Computed values

Task: estimate the DFT-PBEsol result for orthorhombic B2 Co1 Fe2 in Immm.
Answer: formation energy -0.33 eV per atom

Task: estimate the MACE-MPA-0 (machine-learned potential) result for monoclinic Co1 Nb4 Pt3 Si4 in Pm.
Answer: volume 14.8 Å³ per atom

Task: estimate the DFT-PBEsol result for tetragonal Al5 Fe1 Mn4 in P4/mmm.
Answer: density of states within about 0.2 eV of the Fermi level 0.728 states/eV per atom, spin polarisation near the Fermi level -22.59 % and largest spin moment on one atom 2.181 μB

Q: What does hybrid DFT (HSE06) give for cubic C1 Ge1 Y3 in Pm$\bar{3}$m (in the unit cell of Y$_{3}$SnC)?
A: The calculated band gap is 0.00 eV.

Task: estimate the BEEF-vdW result for Hf5AlRh4 in P4/mmm (at 6 GPa).
Answer: density of states within about 0.2 eV of the Fermi level 0.785 states/eV per atom

Q: What does PBEsol+U give for tetragonal O6 Sr2 Ti1 Zr1 in P4/mmm?
A: The calculated smallest direct gap is 2.530 eV.

Q: What does DFT-PBEsol give for ZrPt8 in I4/mmm?
A: The volume is 15.4 Å³ per atom.

Task: estimate the SevenNet-0 (machine-learned potential) result for monoclinic Hf1 Nb2 Si8 Ti1 in P2.
Answer: lowest optical phonon at the zone centre (negative if imaginary) 81.84 cm⁻¹